Computed values

[r²SCAN-L] AlAuTa (space group I4mm, No. 107): density of states within about 0.2 eV of the Fermi level = 0.556 states/eV per atom, mean Fermi velocity = 3.913 10⁵ m/s